[r2SCAN meta-GGA] TiNbAl6 (space group Cmmm, No. 65): formation energy = -0.46 eV/atom
[GGA-PBE] hafnium germanate (space group I-4m2, No. 119): formation energy = -2.44 eV/atom
[r2SCAN meta-GGA] NiFe (space group Pm-3m, No. 221) (remark: doubtful: it includes the strain energy of another functional's geometry): formation energy = 0.04 eV/atom
[PBE+U] Ba4Fe3F14 (space group P-62m, No. 189): formation energy = -3.51 eV/atom